Computed values

At the PBEsol level, CaRuIrAs$_2$ (I-4m2) shows a volume per atom of 18.0 Å^3/atom.

According to TM, Nb$_3$Mo$_3$AgAl (Pmm2) has a density of states N(E) averaged over approximately E$_F$ ± 0.2 eV of 1.127 states/eV per atom.

According to PBEsol, Y$_2$MnV$_3$Al$_4$C$_2$ (Fmmm) (remark: not the ground state) has a lowest Γ-point phonon frequency excluding acoustic modes (imaginary reported as negative) of 95.72 cm⁻¹.

According to PBEsol, Pb$_2$SnSe$_3$ (P-3m1) has an elastic tensor component C$_{44}$ of 49.10 GPa, a ν$_H$ of 0.259, a polycrystalline longitudinal sound velocity of 3.521 km s⁻¹, a polycrystalline transverse sound velocity of 2.007 km s⁻¹ and a Debye characteristic temperature from elastic data of 219.4 K.

At the LDA level, Nb$_3$Ru$_6$InGa$_2$ (Immm) shows a density of states N(E) averaged over approximately E$_F$ ± 0.4 eV of 0.183 states/eV per atom.

According to PBEsol, K$_2$MgZrS$_4$ (P2/m) (remark: without LO-TO splitting) has a highest Γ-point phonon frequency of 320 cm⁻¹.

At the PBEsol level, SiGe5 (P63mc) shows a computed band gap of 0.00 eV.

According to HSE06, TaPtNi$_2$ (I4/mmm) has a formation energy per atom of -0.50 eV/atom.

At the PET-OMAD-S (machine-learned potential) level, ordered Hf$_{0.5}$Zr$_{0.5}$Mo (P4/mmm) shows a formation energy per atom of 0.04 eV/atom.

According to r2SCAN, CsSnAlF$_6$ (P1) (remark: doubtful) has a volume per atom of 17.6 Å^3/atom.

At the SevenNet-0 (machine-learned potential) level, YCa$_2$SbO$_6$ (R3) shows a VRH shear modulus G of 63.62 GPa, an aggregate Young's modulus Y (VRH) of 163.7 GPa, an elastic tensor component C$_{11}$ of 235.8 GPa, an elastic tensor component C$_{12}$ of 104.6 GPa, an elastic tensor component C$_{13}$ of 86.62 GPa and an elastic tensor component C$_{33}$ of 155.8 GPa.

According to HSE06, Au$_2$CuSb$_2$Sn (R3m) has a density of states N(E) averaged over approximately E$_F$ ± 0.2 eV of 0.261 states/eV per atom.